Calculated properties

* CHfTi2 (Cmmm, #65), neutral interstitial oxygen (O_i), 36-atom supercell, referenced to the pure elements: hybrid DFT (HSE06) (remark: doubtful: it includes the strain energy of another functional's geometry) defect formation enthalpy ΔH_f -5.2 eV
* Au4In2Sb (P21/m), neutral Au vacancy (7-fold site), 28-atom cell, from the pure elements: mBEEF (remark: doubtful: it includes the strain energy of another functional's geometry) defect formation enthalpy ΔH_f 0.8 eV
* Al5Rh4Ti (P4/mmm, #123), neutral vacant aluminum site (Va_Al) (site 3 of 3), 40-atom supercell, referenced to the pure elements: DFT (r2SCAN) defect formation enthalpy ΔH_f 2.9 eV
* In5S8 (I-4m2, #119), neutral sulfur interstitial (S_i), 26-site supercell, μ_S at the S-rich limit: DFT (r2SCAN) defect formation enthalpy ΔH_f -1.0 eV